Simulation summary

amorphous InGaZnO4 with a low mass density of 5.53 g cm⁻³, O atom (bonded to 2 In and 1 Ga; 3.24 Å from the defect) at an O vacancy holding one H (charge +1; as H on metal; the missing O was bonded to 2 In and 1 Ga; nearest metals In at 2.1 Å, In at 2.2 Å, Ga at 2.9 Å, Zn at 3.8 Å and Zn at 4.1 Å) | r2SCAN (remark: such values missed their lab check; a learned potential made the glass) | quadrupole coupling C_Q of ¹⁷O 5.59 MHz | field-gradient asymmetry η 0.32